DFT results

OFR2 gives Tl2AgRhH6 [P-3m1] (remark: doubtful) a directional harmonic mean hole mass ⟨1/mh*⟩⁻¹ of 0.839 m_e.
PBEsol gives orthorhombic V-Al compound V3Al4 [Immm, #71] a heat of formation of -0.10 eV atom⁻¹.
HSE06+D3(BJ) predicts that MgSnS3 [R-3] has a heat of formation of -1.04 eV atom⁻¹.
r2SCAN gives HfO2 [C2/m] (remark: doubtful) a heat of formation of -3.72 eV atom⁻¹. When HfO2 (phase not stated) is measured, the formation enthalpy is -1114 kJ/mol (298 K).
LDA gives C40 chromium disilicide [P6222, #180] (remark: doubtful: it includes the strain energy of another functional's geometry) a heat of formation of -0.45 eV atom⁻¹. Experiment gives CrSi2 (P6222) a formation enthalpy of -0.267 eV/atom (298 K).
PBEsol predicts that monoclinic lead cadmium tin selenide PbCdSn2Se4 [P2/m, #10] (uniaxially strained by +0.75% along [100]) has a wavenumber of the lowest-lying optical phonon at the Brillouin zone centre (negative if imaginary) of 34.96 1/cm.
LDA predicts that orthorhombic vanadium titanium tungsten sulfide V2TiWS8 [Pmm2, #25] has an electronic DOS in a window of about ±0.4 eV centered on the Fermi energy of 0.563 states/eV per atom, a degree of spin polarisation around EF of 6.92 % and a maximum site-projected spin moment of 0.615 μB.
TM predicts that rhombohedral Be3S2Se2Zn [R3m, #160] (-4.5% (0001) biaxial strain, out-of-plane dimension fixed) has a calculated E_gap of 0.97 eV.
PET-MAD-S 1.6+D3(BJ) (machine-learned potential) gives rhombohedral ordered In0.2Ga0.8N [R3m, #160] a cell volume per atom of 12.1 Å³ per atom.
r2SCAN predicts that trigonal Ba2CoO2Se2Zn [P3m1, #156] (remark: not the ground state) has a calculated E_gap of 1.26 eV.
r2SCAN predicts that trigonal CGaNSi [P3m1, #156] has a K0 of 210 GPa.
r2SCAN gives monoclinic Al2KNaPo3Te [C2, #5] a directional harmonic mean hole mass ⟨1/mh*⟩⁻¹ of 0.497 m_e, a maximum zone-centre phonon frequency ω_max of the modelled cell of 317.6 1/cm and a Na2Al2Po3Te–K2Al2Po3Te mixing energy (Fmm2 endmembers as reference) of 6.217 meV/atom.